First-principles data

## α-cristobalite SiO2(101) surface with 4.9 single silanol groups per nm², C atom (in a molecule with no bond to the surface; bonded to 3 H and N; one of 4 alike) of intact adsorbed Hf(NEtMe)4, surface concentration Γ = 0.61 nm⁻²
PBEsol ΔSCF on r²SCAN+rVV10 geometries results
remark: its lab check passed, but had no case like this; at best metastable, as a reacted form is lower
C 1s binding energy (referenced to the vacuum level of the adsorbate-free surface, calibrated to one measured line): 290.77 eV